DFT results

At the r2SCAN+U level, Sr3MnNb2O9 [#164] (remark: has imaginary modes; without LO-TO splitting) shows a highest optical phonon frequency at Γ of 843 cm-1.
According to r²SCAN, Ho2SiO4S [#57] (evaluated at temperature T = 600 K) has a lattice thermal conductivity κL of an individual 100 nm crystallite along the a axis of 1.4 W/(m·K), a single-grain lattice thermal conductivity κl (b axis, 100 nm grain) of 2.4 W/(m·K) and a lattice contribution to the thermal conductivity along c within one grain of size 100 nm of 1.4 W/(m·K).
At the r²SCAN level, TaRhGe [#62] shows a centroid of the phonon DOS of 174 cm-1, a Debye temperature θD from the average phonon frequency of 335 K, a width of the widest forbidden frequency range between phonon bands of 17 cm-1, a zero-point energy of 32.4 meV per atom and a specific heat at constant volume at 298 K of 0.196 J/(g K).
At the r²SCAN level, Mg3MoN4 [C2/m] (at 300 K) shows a frequency below which phonons contribute 50% of κL in 100 nm grains of 108 cm-1 and a frequency below which phonons contribute 90% of κL in 100 nm grains of 264 cm-1.
At the r2SCAN+U and HSE06 level, BaZnFeF7 [#14] shows a vibrational frequency with the highest IR intensity of 475 cm-1, a maximum IR mode intensity of 359 km/mol, a sum of infrared (IR) band intensities of 2691 km/mol and a highest longitudinal-optic (LO) polar mode frequency of 582 cm-1.
According to r2SCAN+SOC, positive charge carriers (holes) in AgScHfS4 [#74] (remark: The undoped crystal's own electrons and holes change the coefficient by 10 μV/K or more up to 10¹⁸ per cm³ at 900 K, and the second set's often at heavier doping and lower temperature too. Those values hang on the gap, and on giving electrons and holes the same relaxation time. r2SCAN usually makes a gap too narrow. HSE06 gives these bands a gap of 1.55 eV) has a Seebeck coefficient (1e+18 cm⁻³ doping, 600 K) of 615 μV/K, a Seebeck coefficient (1e+19 cm⁻³ doping, 600 K) of 419 μV/K, a Seebeck coefficient (1e+20 cm⁻³ doping, 600 K) of 240 μV/K and a Seebeck coefficient (1e+21 cm⁻³ doping, 600 K) of 101 μV/K.
At the r2SCAN+SOC level, conduction-band electrons in ordered Sr0.2Ca0.8Se [#12] shows a Seebeck coefficient (1e+18 cm⁻³ doping, 900 K) of -638 μV/K, a Seebeck coefficient (1e+19 cm⁻³ doping, 900 K) of -440 μV/K, a Seebeck coefficient (1e+20 cm⁻³ doping, 900 K) of -246 μV/K and a Seebeck coefficient (1e+21 cm⁻³ doping, 900 K) of -83 μV/K.
According to r2SCAN+U+rVV10, Cs4Mn3Cl10 [#139] has a lattice vibrational free energy at 50 K of 22 meV per atom, a lattice vibrational free energy at 100 K of 16 meV per atom, a lattice vibrational free energy at 200 K of -10 meV per atom, a lattice vibrational free energy at 298 K of -47 meV per atom, a lattice vibrational free energy at 600 K of -206 meV per atom and a lattice vibrational free energy at 1000 K of -476 meV per atom.
According to r2SCAN+SOC, conduction-band electrons in CaBi2F12 [#2] has a Seebeck coefficient (1e+18 cm⁻³ doping, 900 K) of -654 μV/K, a Seebeck coefficient (1e+19 cm⁻³ doping, 900 K) of -456 μV/K, a Seebeck coefficient (1e+20 cm⁻³ doping, 900 K) of -261 μV/K and a Seebeck coefficient (1e+21 cm⁻³ doping, 900 K) of -86 μV/K.
At the r2SCAN+SOC level, positive charge carriers (holes) in Ba2CaWN4 [#70] shows a peak thermoelectric power factor per relaxation time at 300 K of 9.5 ×10¹⁰ W/(m K² s), a peak thermoelectric power factor per relaxation time at 600 K of 17 ×10¹⁰ W/(m K² s) and a peak thermoelectric power factor per relaxation time at 900 K of 20 ×10¹⁰ W/(m K² s).
At the r²SCAN level, Y6MnSi2S14 [#143] (evaluated at temperature T = 600 K) shows a cubic force at classical thermal amplitudes (% of harmonic) of 23, a 100 × τ_4ph⁻¹/τ_total⁻¹ for heat-carrying modes of 11 and a percentage of lattice thermal conductivity from wave-like tunnelling of 31.
At the r²SCAN level, AgAlSeS [#9] shows a max. phonon frequency of 477 cm-1, a maximum longitudinal phonon frequency at the Gamma point of 477 cm-1, a centroid of the phonon DOS of 200 cm-1, a Debye temperature θD from the average phonon frequency of 383 K, a width of the widest forbidden frequency range between phonon bands of 55 cm-1 and a zero-point energy of 37.1 meV per atom.
At the PBEsol+SOC level, Sc2SiTe [#166] shows a Tc (μ* = 0.10) of 0.00 K and a Tc (μ* = 0.16) of 0.00 K.
At the r2SCAN+SOC level, Er3AlC [Pm-3m] (remark: The undoped crystal's own electrons and holes change the coefficient by 10 μV/K or more up to 10²⁰ per cm³ at 300 K, up to 10²¹ at 600 K and up to 10²¹ at 900 K, and the second set's often at heavier doping and lower temperature too. Those values, of which some even have their sign reversed, hang on the overlap, and on giving electrons and holes the same relaxation time. r2SCAN can close a real gap. In the DFT code and without spin-orbit coupling, HSE06 gives these bands no gap) shows an intrinsic carrier concentration at 300 K of 1.1e+20 per cm³, an intrinsic carrier concentration at 600 K of 1.9e+20 per cm³ and an intrinsic carrier concentration at 900 K of 3.2e+20 per cm³.
At the r2SCAN+SOC level, Ag8SF6 [#148] (remark: The undoped crystal's own electrons and holes change the coefficient by 10 μV/K or more up to 10¹⁸ per cm³ at 300 K, up to 10²⁰ at 600 K and up to 10²⁰ at 900 K, and the second set's often at heavier doping and lower temperature too. Those values, of which some even have their sign reversed, hang on the gap, and on giving electrons and holes the same relaxation time. r2SCAN usually makes a gap too narrow. HSE06 gives these bands a gap of 1.08 eV) shows an intrinsic electrical conductivity divided by the relaxation time at 300 K of 0.0073 ×10¹⁸ per Ω m s, an intrinsic electrical conductivity divided by the relaxation time at 600 K of 0.40 ×10¹⁸ per Ω m s and an intrinsic electrical conductivity divided by the relaxation time at 900 K of 1.8 ×10¹⁸ per Ω m s.
At the r2SCAN+SOC level, positive charge carriers (holes) in magnesium germanium phosphide (MgGeP2) [#115] (remark: The undoped crystal's own electrons and holes change the coefficient by 10 μV/K or more up to 10¹⁸ per cm³ at 600 K and up to 10¹⁹ at 900 K, and the second set's often at heavier doping and lower temperature too. Those values, of which some even have their sign reversed, hang on the gap, and on giving electrons and holes the same relaxation time. r2SCAN usually makes a gap too narrow. HSE06 gives these bands a gap of 1.01 eV) shows a Seebeck coefficient (1e+18 cm⁻³ doping, 900 K) of -124 μV/K, a Seebeck coefficient (1e+19 cm⁻³ doping, 900 K) of 187 μV/K, a Seebeck coefficient (1e+20 cm⁻³ doping, 900 K) of 378 μV/K and a Seebeck coefficient (1e+21 cm⁻³ doping, 900 K) of 191 μV/K.